First-principles data

surface reaction cyclo[CH2CH2CH2CH2CH2CH]* → cyclo[CH2CH2CH2CH2CHCH]* + H* on a C54-TiSi2(111) surface terminated by Si by optB88-vdW//rev-vdW-DF2 (remark: not checked against measurements) → energy of reaction with all species adsorbed separately 0.40 eV
surface reaction Ni(TMEDA)Cl2(ads) + AlH3(ads) → Ni(TMEDA)Cl(ads) + AlH3Cl(ads) on NiAl(110) with Al/Ni termination, tmeda: tetramethylethylenediamine by RPBE//rev-vdW-DF2 (remark: this method puts whole depositions too far uphill) → energy of reaction with all species adsorbed separately -1.35 eV
methylated a-SiO2 representing SiOCH, with surface densities of 2.8 nm⁻² for Si-CH3 and 1.4 nm⁻² for OH, reaction O-H* + Ru(EtCp)(dmpd) → O-Ru(EtCp)* + Hdmpd (Ru(EtCp)(dmpd) = (2,4-dimethylpentadienyl)(ethylcyclopentadienyl)ruthenium) at a full inhibitor layer of acetic acid (bound by AcOH + OH* → C2H3O2* + H2O; 0.7 per nm²), 1.45 nm² cell by r²SCAN+rVV10 (remark: not checked against measurements; one patch of a glass that a learned potential made; the slab may have a lower form) → E(adsorbed products) − E(separated reactants) 0.26 eV, net reaction energy with reactants and products at infinite separation 1.74 eV
the reaction NH3* + O* → NH2* + OH* on Al/Co-terminated CoAl(110) by r²SCAN+rVV10//rev-vdW-DF2 (remark: not checked against measurements; the slab's lower magnetic state isn't used) → energy of reaction with all species adsorbed separately 0.15 eV
elementary step CH3NH2* → CH2NH2* + H* on the Si-terminated (011) surface of PtSi (axes b < a < c) by rev-vdW-DF2 (remark: not checked against measurements) → energy of reaction with all species adsorbed separately 0.00 eV
bare Ru(0001), reaction Ru(tmm)(CO)3 → C7H5O3Ru* + H* (by C-H scission; Ru(tmm)(CO)3 = tricarbonyl(trimethylenemethane)ruthenium) at a full inhibitor layer of ethanethiol (bound by EtSH → C2H5S* + ½ H2; 6.3 per nm²), 1.57 nm² cell by r²SCAN+rVV10 (remark: not checked against measurements; the inhibitors move aside, over an unknown barrier) → E(adsorbed products) − E(separated reactants) 1.83 eV
vitreous Sc2O3, reaction Sc-O + H2O → Sc-OH + H-O of one molecule with one Sc-O bond, at one 2.02 Å bond picked for a low transition state, with the attacked Sc bonded to 6 O, and the leaving O to 3 Sc at angles of 98° and 123° to the bond by PBE0-D3(BJ) on r²SCAN+rVV10 geometries (remark: the same calculation in r2SCAN+rVV10 missed its lab check on reaction energies; a learned potential made the glass; other bonds change too; the search is unsure in glasses with a metal; the attacked bond doesn't fully break) → reaction energy relative to the gas-phase molecule and the pristine glass (negative = exothermic) -0.74 eV
bare Cu(111) slab, reaction WCl5 → WCl4* + Cl*, 0.88 nm² cell by optB88-vdW//r²SCAN+rVV10 (remark: not checked against measurements) → E(adsorbed products) − E(separated reactants) -2.16 eV
Al(CH3)2(a) + MoOF4(a) → Al(CH3)2F(a) + MoOF3(a) on a Mo(110) surface by r²SCAN+rVV10//rev-vdW-DF2 (remark: this method puts whole depositions too far uphill; a pose with a barely broken bond is lower) → energy of reaction with all species adsorbed separately -0.94 eV
reaction Zn(Me-amd)(C2H5)* → Zn(Me-amd)* + C2H5* on Ir(111), Me-amd: N,N'-dimethylacetamidinate by r²SCAN+rVV10//rev-vdW-DF2 (remark: this method puts whole depositions too far uphill) → energy of reaction with all species adsorbed separately -0.45 eV
clean (001) surface of silicon with 2×1 periodicity, reaction SiHCl(g) → SiHCl* (addition to dangling bonds; the Si atom bridges the two sites) at the two atoms of one dimer (bare Si and bare Si), 2.36 nm² cell by RPBE//r²SCAN+rVV10 (remark: not checked against measurements) → E_rxn (product vs. separated reactants) -2.38 eV
clean Ge(001)-2×1, reaction SiH2(g) → SiH2* (addition to dangling bonds; the Si atom bridges the two sites) at neighbouring atoms of two dimers in one row (bare Ge and bare Ge), 2.56 nm² cell by r²SCAN+rVV10 (remark: not checked against measurements; a structure isn't fully relaxed) → E_rxn (product vs. separated reactants) -3.06 eV